Ag2BiGaSe4 in No. 1, ordered, space group P1 by r2SCAN => energy of formation -0.3 eV per atom
BaCdAsF in P4/nmm by PBEsol+D3(BJ) => energy of formation -1.9 eV per atom
Fe4CoNi2 in No. 42 by N12 (remark: doubtful: it includes the strain energy of another functional's geometry) => energy of formation 0.0 eV per atom
ZrSnS4 in No. 12 by r²SCAN+D3(BJ) => energy of formation -1.2 eV per atom
C10H7As3 in No. 2 by r²SCAN+D3(BJ) => energy of formation 0.2 eV per atom
C12H4Br4Se2S4 in No. 2 by rVV10 => energy of formation 0.1 eV per atom
SrZrO3 in No. 167 by LDA (remark: doubtful: it includes the strain energy of another functional's geometry) => energy of formation -3.7 eV per atom [measured: SrZrO3 (Pnma): formation enthalpy = -1767.3 kJ/mol (298 K)]
Pb4CdSe5 in No. 71 by LDA (remark: doubtful: it includes the strain energy of another functional's geometry) => energy of formation -0.5 eV per atom
Fe2Ni7 in P-62m by r2SCAN => energy of formation 0.0 eV per atom
BaMg2AsBi in No. 8, 61% unlike-species pairs, Cm ordering by PBEsol => energy of formation -0.8 eV per atom
MgZn2S2Se in I4mm by PET-OMAD-S (machine-learned potential) => energy of formation -0.8 eV per atom
BaPbTiSe4 in P21/m by SevenNet-0 (machine-learned potential) => energy of formation -1.3 eV per atom